With GGA-PBEsol, we obtain for a (11-20)-oriented surface of ordered ZnS0.5Se0.5 (R3m) (3.9 Å film) a surface energy per unit area of 0.37 J/m2. Experimentally, ZrS2 (P-3m1) has a band gap of 1.68 eV (n-type). Calculations on a neutral S-on-Zr antisite in ZrS2 (P-3m1) (under -4.5% of biaxial strain in the (0001) plane, 27-atom cell) with DFT-LDA yield a computed maximum bandgap in the neighbourhood of the Fermi energy of 0.377 eV and a computed HOMO-LUMO gap of 0.377 eV. Calculations on a Mn dopant on a Ti site (Mn_Ti) in ZrTiNbN3 (I4mm) (1 in 5) with GGA-PBEsol (remark: doubtful) yield a cell length a of 3.104 Å, a unit-cell parameter c of 13.13 Å, a doped-site bond distance d_avg, averaged over the 6 nearest neighbours of 2.157 Å and a relative change in mean atomic volume of -0.597 %. With GGA-PBEsol, we obtain for a (110)-oriented surface of rocksalt magnesium selenide (Fm-3m) (7.8 Å film) a surface energy per unit area of 0.76 J/m2. With GGA-PBEsol, we obtain for a (110)-oriented surface of Ti2CuAl (Pmmm) (4.6 Å film) a near-Fermi-level density of states (DOS, window half-width ≈ 0.2 eV) of 1.360 states/eV per atom. Calculations on a (11-20)-oriented surface of ordered Si0.5Ge0.25Sn0.25 (P3m1) (8.2 Å film, hydrogen-capped) with GGA-PBEsol yield an electron affinity χ of 3.42 eV. With PW91, we obtain for BaMoP2O8 (C2/m) a magnetic moment of 0.17 μ_B/atom. With PET-OMat-S+D3(BJ) (machine-learned potential), we obtain for a (100)-oriented surface of alpha-plumbic oxide (10.1 Å film) a surface energy per unit area of 1.32 J/m2. With DFT-LDA, we obtain for a neutral Cl vacancy in a sheet of TiAsCl (36-atom cell) a computed maximum bandgap in the neighbourhood of the Fermi energy of 0.526 eV and a computed HOMO-LUMO gap of 0.000 eV. With r²SCAN, we obtain for a neutral N vacancy (site 1 of 8) in SiGe5N8 (Pm) (28-atom cell, from the pure elements) (remark: doubtful: it includes the strain energy of another functional's geometry) a defect formation energy of 3.82 eV. With r²SCAN, we obtain for a neutral Se-on-S antisite (site 3 of 3) in Pb3S2Se (P-1) (36-atom cell) a mean radial displacement of the defect's first coordination shell (positive outward) of 0.053 Å and a maximum host-atom displacement of 0.063 Å. With GGA-PBEsol, we obtain for the (10-11) surface of AlB2 (P6/mmm) (12.2 Å film) a near-Fermi-level density of states (DOS, window half-width ≈ 0.2 eV) of 0.111 states/eV per atom.